DFT results

[r2SCAN] InGa3O6 (space group R3, rhombohedral): theoretical density = 6.71 g/cm³, formation energy with respect to competing phases = 41 meV per atom, cohesive energy = 4.75 eV per atom
[r2SCAN] Sc4Tc2AlSi (space group P4/mmm, tetragonal): theoretical density = 5.13 g/cm³, formation energy with respect to competing phases = 99 meV per atom, cohesive energy = 5.06 eV per atom, density of states at the Fermi energy = 0.44 per eV per atom